Computed values

[LDA] Mo3Si5C8 in P3m1, #156, +1.5% equibiaxial strain in (0001): atomic volume = 11.2 Å³/atom
[WC] GaIn3N4 in Pmm2, #25: atomic volume = 14.3 Å³/atom